Computed values

formula & system & functional & remark & result \\
\hline
amorphous GaZnO_x (Ga/Zn = 1/1) & Zn atom (bonded to 4 O at 1.92 to 2.03 Å), defect-free, quenched sample 6 & HSE06 on r2SCAN geometries & such values missed their lab check; a learned potential made the glass & ⁶⁷Zn quadrupolar coupling constant C_Q 24.8 MHz \\
amorphous In-Ga-Zn oxide (In:Ga:Zn = 2:1:3) & Zn atom (bonded to 4 O; 2.98 Å from the defect) at interstitial H (charge -1; as a hydroxyl; nearest metals Zn at 2.5 Å, Ga at 2.7 Å, Zn at 2.7 Å, In at 2.9 Å and In at 2.9 Å) & LAK on r2SCAN geometries & such values missed their lab check; a learned potential made the glass; it may ionize in a larger cell; metals trap two of the electrons, and in HSE06 such forms are almost never as stable as charge +1; includes a lasting rearrangement of the glass & ⁶⁷Zn quadrupolar coupling constant C_Q 33.6 MHz \\
amorphous InZnO_x (In/Zn = 1/5) & Zn atom (bonded to 4 O at 1.98 to 2.07 Å), defect-free, quenched sample 5 & HSE06 on r2SCAN geometries & such values missed their lab check; a learned potential made the glass & ⁶⁷Zn quadrupolar coupling constant C_Q 20.1 MHz \\
amorphous InZnO_x (In/Zn = 2/1) & Zn atom (bonded to 4 O and 1 H; to 4 O without the defect; 2.06 Å from the defect) at interstitial H (charge -1; as H on metal; nearest metals Zn at 1.9 Å, In at 2.0 Å, Zn at 2.1 Å, Zn at 2.8 Å and In at 3.3 Å) & HSE06 on r2SCAN geometries & such values missed their lab check; a learned potential made the glass; usually not the lowest form at this charge & ⁶⁷Zn quadrupolar coupling constant C_Q -11.3 MHz \\
non-crystalline In–Ga–Zn oxide with [In]:[Ga]:[Zn] = 1:1:2 & Zn atom (bonded to 4 O; 3.77 Å from the defect) at an O vacancy (charge +2; the missing O was bonded to 1 Ga and 2 Zn; nearest metals Zn at 2.4 Å, Zn at 2.5 Å, Ga at 3.0 Å, Zn at 3.1 Å and Ga at 3.3 Å) & r²SCAN & such values missed their lab check; a learned potential made the glass & ⁶⁷Zn quadrupolar coupling constant C_Q -23.9 MHz; asymmetry ηQ of the quadrupole coupling tensor 0.80 \\
non-crystalline In–Ga–Zn oxide with [In]:[Ga]:[Zn] = 3:1:1 & Zn atom (with a share of the trapped electrons; neighbours O at 2.07, 2.18, 2.26 and 2.38 Å; nearest metal In at 2.68 Å; 5.28 Å from the defect) at interstitial H (charge -1; as a hydroxyl; nearest metals In at 2.3 Å, Zn at 2.3 Å, Zn at 2.6 Å, In at 2.7 Å and In at 2.8 Å) & LAK on r2SCAN geometries & such values missed their lab check; a learned potential made the glass; it may ionize in a larger cell; metals trap two of the electrons, and in HSE06 such forms are almost never as stable as charge +1 & ⁶⁷Zn quadrupolar coupling constant C_Q -14.2 MHz; asymmetry ηQ of the quadrupole coupling tensor 0.72 \\
amorphous Ga-Zn oxide (Ga:Zn = 1:5) & Zn atom (bonded to 4 O; 3.09 Å from the defect) at an O vacancy holding one H (charge -1; as H on metal; the missing O was bonded to 1 Ga and 3 Zn; nearest metals Ga at 1.7 Å, Zn at 1.8 Å, Zn at 2.3 Å, Zn at 2.6 Å and Zn at 3.1 Å) & LAK on r2SCAN geometries & such values missed their lab check; a learned potential made the glass; it may ionize in a larger cell; metals trap two of the electrons, and in HSE06 such forms are almost never as stable as charge +1 & ⁶⁷Zn quadrupolar coupling constant C_Q 18.6 MHz \\
InGaZnO4 in a low-density amorphous state at 5.53 g/cm³ & Zn atom (bonded to 4 O; 1.51 Å from the defect) at an O vacancy (charge +2; the missing O was bonded to 1 In, 1 Ga and 2 Zn; nearest metals Zn at 1.5 Å, Ga at 2.3 Å, In at 2.4 Å, Ga at 3.2 Å and Zn at 3.3 Å) & r²SCAN & such values missed their lab check; a learned potential made the glass & ⁶⁷Zn quadrupolar coupling constant C_Q -17.0 MHz; asymmetry ηQ of the quadrupole coupling tensor 0.50 \\